(101) face of low cristobalite (SiO2) bearing 4.9 Cl atoms per nm², etch step (*O)3SiCl + HF(g) + NH3(g) → (*O)2SiClF + *OH + NH3(g) (HF breaking the Si-O back bond, with NH3 as the proton's relay), 1.63 nm² surface cell / r2SCAN+rVV10 / length of the new Si-F bond in the product 1.59 Å / length of the new O-H bond in the product 0.96 Å